Rh4Co in I4/m, (110) surface, 12.5 Å film by HISS -> calculated band gap Eg 0.00 eV
Cd2SnO4 in C2/m, (110)-oriented surface, film 12.5 angstroms in thickness by r2SCAN+rVV10 -> calculated band gap Eg 1.28 eV
ZnHfN2 in R-3m, (11-20)-oriented surface, film 13.2 angstroms in thickness by r2SCAN -> calculated band gap Eg 1.78 eV
ScHf5C6, (010) film, about 10 Å thick ({110} on the underlying cubic axes), with Ti for the outermost Hf by HSE06 -> calculated band gap Eg 0.00 eV
BaScAu in P4/nmm by HSE03+SOC -> calculated band gap Eg 0.00 eV
ScPd7Ge2, (100) slab, approximately 8 Å thick, indexed in the ordered unit cell, with Ni on the outermost Pd sites by HSE06 -> calculated band gap Eg 0.00 eV
Sc2HfIn in P4/mmm, (110)-oriented surface, film 6.9 angstroms in thickness by mBEEF -> calculated band gap Eg 0.00 eV
Ba3Pt7Ga2 in C2/m, (100)-oriented surface, film 4.6 angstroms in thickness by r2SCAN -> calculated band gap Eg 0.00 eV